First-principles data

## InGaZnO4 in the amorphous state, O atom (neighbours Zn at 1.84 Å (which has 3 O), Zn at 1.97 Å (5 O), In at 2.08 Å (5 O); 2.98 Å from the defect) at an O vacancy holding one H (charge +1; as H on metal; the missing O was bonded to 2 In, 1 Ga and 1 Zn; nearest metals Ga at 1.7 Å, In at 2.4 Å, Zn at 2.6 Å, In at 2.8 Å and Zn at 3.2 Å)
HSE06 on r2SCAN geometries results
remark: such values missed their lab check; a learned potential made the glass; the sign means little, as η is near 1
quadrupole coupling C_Q of ¹⁷O: 4.17 MHz
field-gradient asymmetry η: 0.92

## amorphous 4:1:1 indium-gallium-zinc oxide, O atom (bonded to 3 In at 2.14 to 2.19 Å), no defects, quench #4
DFT (r2SCAN) results
remark: such values missed their lab check; a learned potential made the glass
quadrupole coupling C_Q of ¹⁷O: -1.74 MHz
field-gradient asymmetry η: 0.51

## amorphous 5:1:3 indium-gallium-zinc oxide, O atom (bonded to 1 Ga and 2 Zn at 1.82 to 2.00 Å), no defects, quench #4
r2SCAN with semicore states results
remark: such values missed their lab check; a learned potential made the glass
quadrupole coupling C_Q of ¹⁷O: 4.47 MHz

## amorphous Ga2O3, O atom (bonded to 3 Ga; 3.02 Å from the defect) at an O vacancy holding one H (charge -1; as H on metal; the missing O was bonded to 3 Ga; nearest metals Ga at 1.7 Å, Ga at 1.9 Å, Ga at 2.3 Å, Ga at 3.4 Å and Ga at 3.6 Å)
LAK on r2SCAN geometries results
remark: such values missed their lab check; a learned potential made the glass; metals trap two of the electrons, and in HSE06 such forms are almost never as stable as charge +1
quadrupole coupling C_Q of ¹⁷O: 5.88 MHz